Within DD-PBE0 on r2SCAN+rVV10 geometries, Hf-substituted anatase TiO2 (4 Hf on Ti sites per 8 formula units) (single quasirandom supercell with P21 symmetry at zero stress) (remark: not checked against measurements) is found to have a calculated band gap Eg of 4.0 eV.
Within LDA, wurtzite Al0.75Sc0.25N with La on 16.7% of the cation sites ((0001) film at 0% biaxial strain, one quasi-random Al28Sc12La8N48 cell) (remark: the same calculation in HSE06 missed its lab check) is found to have a calculated band gap Eg (counting any defect levels) of 2.1 eV.
Within r2SCAN+rVV10, polar orthorhombic ZrO2 (space group 29) with cation-site Y at 6.25% and compensating O vacancies on 1.56% of the O sublattice (Zr30Y2O63 SQS supercell, one configuration, matched to the polar phase's (001) plane at -2% biaxial strain, own lowest-energy orientation) (remark: not checked against measurements) is found to have a calculated band gap Eg (counting any defect levels) of 3.8 eV.
Within HSE06 on r2SCAN+rVV10 geometries, wurtzite-structure AlN with an overall cation-site La fraction of 25% and the dopants placed only in every other basal plane (Al36La12N48 cell at its equilibrium lattice parameters) (remark: this method missed its lab check) is found to have a calculated band gap Eg (counting any defect levels) of 2.7 eV.
polar orthorhombic HfO2 (space group 29) with cation-site Al at 6.25% and compensating O vacancies on 1.56% of the O sublattice (Hf30Al2O63 SQS supercell, one configuration, matched to the polar phase's (111) plane at +1% biaxial strain, own lowest-energy orientation) was studied in r²SCAN (remark: not checked against measurements), where its calculated band gap Eg (counting any defect levels) equals 4.2 eV.
Within HSE06 on r2SCAN+rVV10 geometries, wurtzite Al0.75Sc0.25N with In on 8.33% of the cation sites (stress-free, one quasi-random Al32Sc12In4N48 cell, lowest unconstrained path found for polarization reversal in 48 formula units) is found to have a calculated band gap Eg (at the transition state) of 4.0 eV.
Within HSE06 on r2SCAN+rVV10 geometries, the perovskite polymorph of SrZrO3 ((110) film, +2% biaxial epitaxial strain, Pnma) (remark: not checked against measurements) is found to have a calculated band gap Eg of 5.2 eV.
Within r²SCAN, antipolar orthorhombic Hf0.5Zr0.5O2 (Pbca) with 3.12% of the cations replaced by Ta and 1.56% of the anions by N (0 GPa, Zr16Hf15TaO63N quasirandom supercell, single configuration) (remark: not checked against measurements) is found to have a calculated band gap Eg (counting any defect levels) of 4.1 eV.
Within HSE06 on r2SCAN+rVV10 geometries, α-PbO2-type TiO2 with 1 Y for Ti and 1 F for O in 8 formula units (lowest arrangement found, stress-free, space group P1) (remark: not checked against measurements; the α-PbO2-type cell is partly reconstructed; the α-PbO2-type cell's phonons weren't tested) is found to have a calculated band gap Eg of 4.3 eV.
Ti-doped polar orthorhombic Hf0.5Zr0.5O2 (Pca2₁) with Ti on 6.25% of cation sites (Hf15Zr15Ti2O64 SQS supercell, one configuration, matched to the polar phase's (111) plane at 0% biaxial strain, own lowest-energy orientation) was studied in HSE06 on r2SCAN+rVV10 geometries (remark: not checked against measurements), where its calculated band gap Eg (counting any defect levels) equals 4.7 eV.
cation-deficient wurtzite Al0.75Sc0.25N with 4.17% of cation sites vacant to compensate O on 12.5% of anion sites (0 GPa, Al34Sc12N42O6 quasirandom supercell, single configuration) was studied in HSE06 on r2SCAN+rVV10 geometries (remark: this method missed its lab check), where its calculated band gap Eg (counting any defect levels) equals 4.2 eV.
P42/nmc ZrO2 containing 6.25 cation% Ge and non-compensating O vacancies on 3.12% of the O sublattice (0 GPa, Zr30Ge2O62 quasirandom supercell, single configuration) was studied in PBEsol (remark: not checked against measurements), where its calculated band gap Eg (counting any defect levels) equals 2.7 eV.
In and Lu co-doped wurtzite AlN (8.33% and 8.33% of cation sites, respectively) (0 GPa, Al40In4Lu4N48 quasirandom supercell, single configuration) was studied in HSE06 (remark: this method missed its lab check), where its calculated band gap Eg (counting any defect levels) equals 4.5 eV.
Within HSE06 on r2SCAN+rVV10 geometries, cubic (B1) AlN with 2.08% cation-site Mg and 2.08% anion-site O substitution (0 GPa, Al47MgN47O quasirandom supercell, single configuration) (remark: this method missed its lab check) is found to have a calculated band gap Eg (counting any defect levels) of 6.0 eV.
Within r2SCAN+rVV10, Mg and Ta co-doped wurtzite AlN (16.7% and 8.33% of cation sites, respectively) ((0001) film, -2% epitaxial strain, one Al36Mg8Ta4N48 SQS supercell) (remark: the same calculation in HSE06 missed its lab check) is found to have a calculated band gap Eg (counting any defect levels) of 2.1 eV.
Within LDA, Ge-doped t-Hf0.5Zr0.5O2 (P42/nmc, 6.25% Ge on cation sites) (Hf15Zr15Ge2O64 SQS supercell, one configuration, matched to the polar phase's (001) plane at -1% biaxial strain, own lowest-energy orientation) (remark: not checked against measurements) is found to have a calculated band gap Eg (counting any defect levels) of 4.2 eV.
polar orthorhombic (Pca21) ZrO2 with Mg on 3.12% of the cation sites and compensating vacancies on 1.56% of the O sites ((001) film at -2% biaxial strain, one quasi-random Zr31MgO63 cell, uniform polarization reversal with oxygen crossing the cation planes, through Pbcm) was studied in HSE06 on r2SCAN+rVV10 geometries, where its calculated band gap Eg (at the transition state) equals 5.0 eV.
Within r2SCAN+rVV10, a perovskite SrTiO3 supercell of 4 formula units with 1 Ti replaced by Al and 1 H added interstitially (most stable configuration found, fully relaxed cell, P1 symmetry) (remark: not checked against measurements) is found to have a calculated band gap Eg of 2.1 eV.
Within HSE06 on r2SCAN+rVV10 geometries, rutile-type TiO2 (epitaxial (001) film, -1% in-plane biaxial strain, P42/mnm symmetry) (remark: not checked against measurements) is found to have a calculated band gap Eg of 3.4 eV.
Within HSE06 on r2SCAN+rVV10 geometries, polar orthorhombic HfO2 (space group 29) with cation-site Er at 6.25% and compensating O vacancies on 1.56% of the O sublattice ((001) film, 0% epitaxial strain, one Hf30Er2O63 SQS supercell) (remark: not checked against measurements; 4f levels left out) is found to have a calculated band gap Eg (counting any defect levels) of 4.9 eV.
Within r2SCAN+rVV10, a 4-layer stack of BN in Ab Ca Ac Ca stacking (bottom-up stacking notation, uppercase anions) (remark: not checked against measurements) is found to have a calculated band gap Eg of 4.9 eV.
Within r2SCAN+rVV10, Y-doped zinc-blende Al0.75Sc0.25N (4.17% of cations replaced) (0 GPa, Al34Sc12Y2N48 quasirandom supercell, single configuration) (remark: the same calculation in HSE06 missed its lab check) is found to have a calculated band gap Eg (counting any defect levels) of 3.1 eV.
Within HSE06 on r2SCAN+rVV10 geometries, polar orthorhombic (Pca21) Hf0.75Zr0.25O2 (stress-free, one quasi-random Hf24Zr8O64 cell, uniform polarization reversal through the tetragonal structure) is found to have a calculated band gap Eg (at the transition state) of 6.2 eV.
Within PBEsol, P21/c-phase Hf0.5Zr0.5O2 with 6.25% of cation sites Gd, 6.25% of cation sites Sc and 3.12% of O sites vacant to compensate charge (0 GPa, Hf14Zr14Gd2Sc2O62 quasirandom supercell, single configuration) (remark: not checked against measurements; 4f levels left out) is found to have a calculated band gap Eg (counting any defect levels) of 3.7 eV.
Within HSE06 on r2SCAN+rVV10 geometries, Ba-doped tetragonal (P42/nmc) HfO2 with Ba on 6.25% of cation sites and compensating vacancies on 3.12% of O sites (Hf30Ba2O62 SQS supercell, one configuration, matched to the polar phase's (001) plane at 0% biaxial strain, own lowest-energy orientation) (remark: not checked against measurements; the tetragonal cell is distorted, and is tetragonal only on average) is found to have a calculated band gap Eg (counting any defect levels) of 5.8 eV.
monoclinic (P21/c) Hf0.5Zr0.5O2 where V occupies 12.5% of the cation sites and N occupies 6.25% of the anion sites (0 GPa, Hf14Zr14V4O60N4 quasirandom supercell, single configuration) was studied in LDA (remark: not checked against measurements), where its calculated band gap Eg (counting any defect levels) equals 2.1 eV.
monoclinic P21/c HfO2 (0% biaxial strain relative to the polar phase's (101) plane, lowest-energy orientation for this phase) was studied in PBEsol (remark: not checked against measurements; the monoclinic phase is strongly distorted), where its calculated band gap Eg equals 4.6 eV.
Mg-doped tetragonal (P42/nmc) HfO2 with Mg on 3.12% of cation sites and compensating vacancies on 1.56% of O sites (Hf31MgO63 SQS supercell, one configuration, matched to the polar phase's (111) plane at -3% biaxial strain, own lowest-energy orientation) was studied in r²SCAN (remark: not checked against measurements; the tetragonal cell is distorted, and is tetragonal only on average), where its calculated band gap Eg (counting any defect levels) equals 4.3 eV.
wurtzite AlN with Sc on 8.33% of the cation sites ((0001) film at -3% biaxial strain, one quasi-random Al44Sc4N48 cell) was studied in LDA (remark: the same calculation in HSE06 missed its lab check), where its calculated band gap Eg (counting any defect levels) equals 4.3 eV.
B and Lu co-doped wurtzite AlN (4.17% and 4.17% of cation sites, respectively) (0 GPa, Al44B2Lu2N48 quasirandom supercell, single configuration) was studied in HSE06 (remark: this method missed its lab check), where its calculated band gap Eg (counting any defect levels) equals 5.5 eV.
Within HSE06 on r2SCAN+rVV10 geometries, Zr-doped Pca21 HfO2, 75% of cation sites, with (010)-layered dopants occupying adjacent cation planes in sequence (unstressed, Zr24Hf8O64 simulation cell, uniform polarization switching through a tetragonal intermediate structure) is found to have a calculated band gap Eg (at the transition state) of 5.9 eV.
Within LDA, the tetragonal P42/nmc phase of HfO2 in which aluminum replaces 12.5% of the cations, filling consecutive cation planes normal to the polar phase's b axis one at a time, and 3.12% of the oxygen atoms are removed for charge balance (Hf28Al4O62 cell at its equilibrium lattice parameters) (remark: not checked against measurements) is found to have a calculated band gap Eg (counting any defect levels) of 4.1 eV.